compound & symmetry & case & functional & result \\
\hline
TiW$_7$S$_{16}$ & R3m, rhombohedral & - & HSE06+D3 & calculated band gap 0.0 eV \\
Ni$_2$Sn(10-12) & P6$_3$/mmc, hexagonal & NSP calculation & r2SCAN & specific surface energy 1.2 J/m2 \\
Ba2SrIn2O6 & I4/mmm & - & HSE06 & n-type Fermi surface complexity factor N$_v$*K* from HSE06 1.1; effective mass m* of electrons along the axis of smallest mass from the HSE06 hybrid functional 0.29 m_0; m$_e$* (HSE06, heaviest direction) 0.77 m_0; HSE06 minimum direct CB1–CB2 splitting near the CBM 1.81 eV; assured HSE06 conduction-band complexity factor 1.1; assured conduction-band density of states effective mass at the HSE06 level 0.38 m_0 \\
PrGd7Ga8O24 & Cm & (12-1) surface & r2SCAN & specific surface energy 1.4 J/m2 \\
Ti$_4$In$_2$C & Pnnm, orthorhombic & - & r2SCAN & largest atomic magnetic moment 0.45 Bohr magnetons; magnetization 0.00 T; abs(P(E$_F$)) 0.00 %; energy gain of the FM state over the most stable alternative spin configuration -10 meV per magnetic atom \\
Al$_{27}$AsP$_{26}$(110) & F-43m, cubic & - & r2SCAN & specific surface energy 1.0 J/m2 \\
ScInS3 & P21/m & - & r2SCAN+rVV10 & theoretical density 3.79 g cm⁻³; energy relative to competing phases 81 meV per atom; crystal binding energy relative to isolated atoms 4.63 eV/atom \\
WZ InAs & - & Cl$_\text{i}$ & r2SCAN+rVV10, against HSE06's band edges & E$_C$ − E$_D$ 0.30 eV; acceptor ionization energy ΔE$_A$ from the valence band edge 0.16 eV; distance of the deepest charge transition level from the closer band edge 0.16 eV \\
Sn$_2$Se$_5$ & P1, triclinic & - & r2SCAN+rVV10 & G-modulus 15 GPa; E-modulus 39 GPa \\
Ti3SiN2 & P63/mmc & interstitial C & r2SCAN & binding energy (BE) of one additional C atom -0.89 eV; ΔV on adding one C atom 7.3 Å³; change in total cell magnetisation on addition of one carbon atom 0.00 Bohr magnetons \\
Cs2Ba2(CO3)3 & I213 & - & r2SCAN & volume 17 Å3/atom \\
HgZn$_2$Te$_3$ & Cc, monoclinic & - & r2SCAN+rVV10 & shallow-donor binding energy in the hydrogenic effective-mass approximation 5.8 meV; effective donor Bohr radius a$_D$ 93.1 Å; total (electronic + ionic) dielectric constant ε$_0$ for screening of a point charge 13.4 \\
Gd4Ga2O9 & P21/c & - & r2SCAN, with HSE06's ε∞ & max. Gamma-point phonon frequency (incl. LO/TO splitting) 794 cm^-1 \\
MgZr$_2$O$_5$ & Cmcm, orthorhombic & - & HSE06 & smallest HSE06 direct gap between the first and second conduction bands near the band edge (up to 5 eV) 0.00 eV \\
Sc2CuGa3 & Pmm2 & - & r2SCAN & net spin moment 0.0 μB per atom \\
Tc$_5$Si$_3$ & I4/mcm, tetragonal & - & r2SCAN & calculated band gap 0.0 eV \\